C₈H₁₄O₆ [P2₁] by r2SCAN+rVV10 -> effective mass of electrons at an angle of 6° to [10−1] 0.94 m_0, effective electron mass at 24° to the a* axis 1.8 m_0, electron effective mass m_e* along the b direction 1.9 m_0
BiPdTeO6 [P-31c] by r2SCAN -> electron mass m* in the basal (ab) plane 1.0 m_0, electron effective mass along c 0.90 m_0
Rb4IrO5 [I4] by r2SCAN -> electron mass m* in the basal (ab) plane 6.8 m_0, electron effective mass along c 1.3 m_0
EuZrF7 [P21] by r2SCAN -> electron effective mass m_e* along the b direction 23 m_0
Ag3 Cl6 Na2 Tl1 [C2/m] by r2SCAN+rVV10 -> electron effective mass m_e* along the b direction 0.63 m_0, effective electron mass at 6° to the a* axis 0.96 m_0, electron effective mass at 6° from the c axis 2.6 m_0
Ag1 Pa1 S4 Sr1 [Imma] by r2SCAN+rVV10 -> m_e*[100] 3.8 m_0, electron effective mass m_e* along the b direction 12 m_0
C₁₂H₁₃N₃O₄ [Cc] by r2SCAN+rVV10 -> electron effective mass m_e* along the b direction 16 m_0, electron effective mass at 10° from the normal to the ab plane 21 m_0, electron effective mass along a direction 10° from [100] 30 m_0
ordered Rb₀.₅K₀.₅InO [Cm] by r2SCAN -> effective mass of electrons at an angle of 2° to [10−1] 0.38 m_0, electron effective mass at 20° from the normal to the ab plane 0.48 m_0, electron effective mass m_e* along the b direction 0.61 m_0
As2 Na2 Se6 Sn1 [P-3] by r2SCAN+rVV10 -> electron mass m* in the basal (ab) plane 0.27 m_0, electron effective mass along c 0.35 m_0
Br1 I1 Sc1 [P2₁/m] by r2SCAN+rVV10 -> electron effective mass m_e* along the b direction 0.82 m_0, electron effective mass along a direction 12° from [100] 47 m_0
layered double perovskite Cs₄CuSb₂Cl₁₂ by r2SCAN+rVV10 -> electron effective mass m_e* along the b direction 0.67 m_0, effective mass of electrons at an angle of 8° to [101] 2.0 m_0, effective mass of electrons at an angle of 8° to [10−1] 11 m_0
Br6 In1 Na1 Sn2 [P1] by r2SCAN+rVV10 -> effective mass of electrons at an angle of 20° to [101] 0.52 m_0, effective mass of electrons at an angle of 12° to [11−1] 1.1 m_0, effective mass of electrons at an angle of 5° to [1−1−1] 2.4 m_0
Al3 Cs2 F12 K1 [R-3m] by r2SCAN -> electron mass m* in the basal (ab) plane 0.48 m_0, electron effective mass along c 0.54 m_0
As2 Si1 [Pnma] by r2SCAN+rVV10 -> electron effective mass m_e* along the b direction 0.13 m_0, electron effective mass along c 0.63 m_0, m_e*[100] 1.8 m_0
B2 Se6 Sr1 [Cmc2₁] by r2SCAN+rVV10 -> electron effective mass along c 0.71 m_0, m_e*[100] 0.91 m_0, electron effective mass m_e* along the b direction 2.8 m_0
Ba1 Ni1 Np1 S3 [Cmcm] by r2SCAN -> m_e*[100] 0.33 m_0, electron effective mass along c 0.92 m_0, electron effective mass m_e* along the b direction 2.2 m_0
As3 Nb1 O1 Sr3 [Pnma] by r2SCAN+rVV10 -> electron effective mass m_e* along the b direction 0.78 m_0, m_e*[100] 1.0 m_0, electron effective mass along c 1.2 m_0
Cl8 In1 Ta1 Tl2 [P2/m] by r2SCAN+rVV10 -> electron effective mass m_e* along the b direction 0.37 m_0, effective mass of electrons at an angle of 17° to [10−1] 2.3 m_0, conduction-band effective mass along the [101] axis 8.0 m_0
C19H12N2O2 [C2221] by r2SCAN+rVV10 -> m_e*[100] 2.2 m_0, electron effective mass along c 12 m_0
SrTcO4F [C2/m] by r2SCAN -> effective mass of electrons at an angle of 18° to [10−1] 3.1 m_0, conduction-band effective mass along the [101] axis 4.0 m_0, electron effective mass m_e* along the b direction 4.1 m_0
Se4 Ti1 Tl4 [P2₁/c] by r2SCAN+rVV10 -> electron effective mass m_e* along the b direction 4.0 m_0, electron effective mass at 3° from the normal to the ab plane 5.3 m_0, electron effective mass along a direction 3° from [100] 8.1 m_0
Al1 As1 S4 [I-4] by r2SCAN+rVV10 -> electron mass m* in the basal (ab) plane 0.82 m_0, electron effective mass along c 0.54 m_0
Mg1 O8 V4 [Pm] by r2SCAN+U -> electron effective mass m_e* along the b direction 9.7 m_0, electron effective mass at 13° from the normal to the ab plane 16 m_0, electron effective mass along a direction 13° from [100] 27 m_0
Cs2 Pb1 Se4 Sn2 [C2/m] by r2SCAN+rVV10 -> effective mass of electrons normal to the (100) plane 0.32 m_0, electron effective mass m_e* along the b direction 0.38 m_0, electron effective mass along c 1.3 m_0